Formula & Symmetry & Case & Theory & Result \\
\hline
GaIr2U2 & No. 127 & - & PBEsol+SOC & density of states N(E) averaged over approximately EF ± 0.4 eV 1.916 states/eV per atom; maximum site-projected spin moment 0.286 μ_B; highest atom-resolved orbital moment mL in absolute value 0.475 μ_B \\
Sn6CuNi & No. 148 & Pd substituting for Ni (PdNi), on 1 of 4 sublattice sites & rVV10 & density of states N(E) averaged over approximately EF ± 0.4 eV 0.454 states/eV per atom \\
Al4Zn4Ag3 & No. 2 & neutral antisite Zn on the Al sublattice (ZnAl) (next to 4 Ag, 3 Al and 5 Zn), 33-atom supercell & GGA-PBEsol & density of states N(E) averaged over approximately EF ± 0.4 eV 0.308 states/eV per atom \\
Ba5Ge2Bi & No. 69 & Si substituting for Ge (SiGe), on 1 of 8 sublattice sites & HSE06 & density of states N(E) averaged over approximately EF ± 0.4 eV 0.357 states/eV per atom \\